r2SCAN run on RuEuTeO6 (space group P-31c) finished: mean Bader basin volume (Eu) = 17.2 Å³, mean Bader basin volume (Ru) = 11.5 Å³, mean Bader basin volume (Te) = 9.0 Å³, mean Bader basin volume (O) = 14.0 Å³
r2SCAN run on Ga7Ni4La3 (space group C2/m) finished: mean Bader basin volume (La) = 21.0 Å³, mean Bader basin volume (Ni) = 16.5 Å³, mean Bader basin volume (Ga) = 17.9 Å³
r2SCAN run on Sm3HoO6 (space group R-3) finished: mean Bader basin volume (Sm) = 16.4 Å³, mean Bader basin volume (Ho) = 13.1 Å³, mean Bader basin volume (O) = 16.1 Å³
r2SCAN run on TlAgBaF6 (space group P312) finished: mean Bader basin volume (Tl) = 15.0 Å³, mean Bader basin volume (Ag) = 20.6 Å³, mean Bader basin volume (Ba) = 27.1 Å³, mean Bader basin volume (F) = 17.5 Å³
r2SCAN run on LiNaO (space group P4/nmm) finished: mean Bader basin volume (Na) = 8.4 Å³, mean Bader basin volume (Li) = 2.8 Å³, mean Bader basin volume (O) = 18.6 Å³
r2SCAN run on InBa3Te2O9 (space group P-3m1) finished: mean Bader basin volume (Ba) = 23.0 Å³, mean Bader basin volume (In) = 11.5 Å³, mean Bader basin volume (Te) = 11.8 Å³, mean Bader basin volume (O) = 13.8 Å³
r2SCAN run on PdYGe2 (space group R-3m) finished: mean Bader basin volume (Y) = 16.0 Å³, mean Bader basin volume (Pd) = 19.7 Å³, mean Bader basin volume (Ge) = 20.6 Å³
r2SCAN+U run on RuFe3Sr4O12 (space group P4/mmm) finished: mean Bader basin volume (Sr) = 15.4 Å³, mean Bader basin volume (Fe) = 6.8 Å³, mean Bader basin volume (Ru) = 9.2 Å³, mean Bader basin volume (O) = 12.0 Å³
r2SCAN+rVV10 run on In8Te12S3 (space group C2/c) finished: mean Bader basin volume (In) = 20.8 Å³, mean Bader basin volume (Te) = 39.9 Å³, mean Bader basin volume (S) = 28.5 Å³
r2SCAN run on Pd2Ni (space group I4/mmm) finished: mean Bader basin volume (Ni) = 10.5 Å³
r2SCAN+rVV10 run on La3BiPN (space group P21/m) finished: mean Bader basin volume (La) = 25.5 Å³, mean Bader basin volume (Bi) = 56.2 Å³, mean Bader basin volume (P) = 34.0 Å³, mean Bader basin volume (N) = 17.1 Å³
r2SCAN run on Pd2AuSn4 (space group C2/m) finished: mean Bader basin volume (Pd) = 20.6 Å³, mean Bader basin volume (Au) = 23.6 Å³, mean Bader basin volume (Sn) = 22.5 Å³
r2SCAN run on SrAuGe (space group P-6m2) finished: mean Bader basin volume (Sr) = 19.4 Å³, mean Bader basin volume (Au) = 30.5 Å³, mean Bader basin volume (Ge) = 25.9 Å³
r2SCAN run on Pt3NiLa2As4 (space group P-4m2) finished: mean Bader basin volume (La) = 21.1 Å³, mean Bader basin volume (Ni) = 14.3 Å³, mean Bader basin volume (Pt) = 21.4 Å³, mean Bader basin volume (As) = 17.9 Å³
r2SCAN run on RhYSi (space group Pnma) finished: mean Bader basin volume (Y) = 14.6 Å³, mean Bader basin volume (Rh) = 21.6 Å³, mean Bader basin volume (Si) = 17.7 Å³
r2SCAN+U run on MoCa2F8 (space group C2/m) finished: mean Bader basin volume (Ca) = 11.8 Å³, mean Bader basin volume (Mo) = 10.4 Å³, mean Bader basin volume (F) = 15.0 Å³
r2SCAN+U run on LiNiAsO4 (space group Pnma) finished: mean Bader basin volume (Li) = 3.0 Å³, mean Bader basin volume (Ni) = 9.1 Å³, mean Bader basin volume (As) = 7.5 Å³, mean Bader basin volume (O) = 13.5 Å³
r2SCAN run on Ga5Zn2 (space group C2/c) finished: mean Bader basin volume (Zn) = 15.7 Å³, mean Bader basin volume (Ga) = 17.7 Å³
r2SCAN+rVV10 run on C18H12N4 (space group P-1) finished: mean Bader basin volume (C) = 10.3 Å³, mean Bader basin volume (H) = 6.9 Å³, mean Bader basin volume (N) = 19.2 Å³
r2SCAN run on Y2Ir3PtAl4 (space group P-4m2) finished: mean Bader basin volume (Y) = 15.2 Å³, mean Bader basin volume (Ir) = 32.4 Å³, mean Bader basin volume (Pt) = 25.8 Å³, mean Bader basin volume (Al) = 6.3 Å³
r2SCAN run on Ta2P5 (space group Pnma) finished: mean Bader basin volume (Ta) = 12.7 Å³, mean Bader basin volume (P) = 17.2 Å³
r2SCAN run on NaCuS2O8 (space group C2/m) finished: mean Bader basin volume (Na) = 8.9 Å³, mean Bader basin volume (Cu) = 7.6 Å³, mean Bader basin volume (S) = 3.5 Å³, mean Bader basin volume (O) = 14.7 Å³
r2SCAN run on CsIF4 (space group I4/mcm) finished: mean Bader basin volume (Cs) = 36.6 Å³, mean Bader basin volume (I) = 25.8 Å³, mean Bader basin volume (F) = 18.1 Å³
r2SCAN run on Mg2CoH5 (space group P4/nmm) finished: mean Bader basin volume (Mg) = 5.6 Å³, mean Bader basin volume (Co) = 15.3 Å³, mean Bader basin volume (H) = 7.4 Å³